Calculated properties

[HSE06@PBE] Cd₂ZnSSe₂ (No. 119), (100)-oriented surface, 8.4 Å film: IP = 6.34 eV
[r2SCAN+D3(BJ)] ordered In₀.₅Ga₀.₅N (No. 8), (010)-oriented surface, 5.0 Å film: IP = 5.52 eV
[PBE+D3(BJ)] ordered AlP₀.₂As₀.₆Sb₀.₂ (No. 44), (010)-oriented surface, 4.1 Å film: IP = 4.99 eV
[DFT (PBEsol)] ordered Sc₀.₅In₀.₅N, film, in (110) orientation,, about 9 Å thick ({100} on the underlying cubic axes), with Al for the outermost Sc: IP = 4.36 eV